| Compound | Symmetry | System | Functional | Remark | Result | experiment |
|---|---|---|---|---|---|---|
| rhombohedral Mg$_{6}$Sb$_{3}$As | R$\bar{3}$m, #166 | at 4 GPa | DFT (r2SCAN) | - | unit-cell parameter a 8.820 Å; cell parameter along the c axis 11.33 Å; ρ 3.825 g cm⁻³; ⟨d$_{NN}$⟩ 2.664 Å; smallest first-neighbour distance of arsenic 2.621 Å; maximum first-shell As–neighbour separation r$_{max}$ 2.621 Å | - |
| rutile titanium(IV) oxide | - | -0.5% isotropic strain within the (001) plane | DFT (LDA) | without LO-TO splitting | highest phonon wavenumber at q = 0 (without LO–TO splitting) 834 1/cm | unstrained TiO2 (rutile, P42/mnm): highest zone-centre phonon = 826 cm⁻¹ (single crystal, B2g mode) |